DFT results

## Pd2Cu2Sn (C2/m), +2% biaxial strain in the (001) plane
DFT-PBEsol results
density of states within about 0.2 eV of the Fermi level: 0.394 states/eV per atom
energy relative to the unstrained cell: 3.161 meV/atom
mean in-plane stress, positive in tension: 1.978 GPa

## CrMoN2 (P-3m1)
PET-OMat-S (machine-learned potential) results
shear modulus (Hill average): 184.6 GPa
Young's modulus (Hill average): 451.0 GPa
elastic constant C11: 412.4 GPa
elastic constant C12: 100.4 GPa
elastic constant C13: 222.6 GPa
elastic constant C33: 654.7 GPa

## Fe5RhCu2 (I4/mmm)
DFT-PBEsol results
remark: doubtful
spin polarisation near the Fermi level: -22.10 %

## ScSn2N3 (P-3m1)
DFT-r2SCAN results
formation energy: -0.2 eV/atom

## In2HfC (P63/mmc)
DFT-HSE06 results
volume: 19 Å³/atom

## Mn2Ga5 (P4/mbm), under biaxial strain of -3% in the (001) plane
DFT-PBEsol results
remark: doubtful
energy relative to the unstrained cell: 25.57 meV/atom

## Co3CuAl3 (R3m)
HSEsol results
calculated band gap: 0.0 eV

## PbAg2IrF8 (P2/m)
optPBE-vdW results
density of states within about 0.4 eV of the Fermi level: 0.490 states/eV per atom
spin polarisation near the Fermi level: -28.15 %
largest spin moment on one atom: 0.540 μB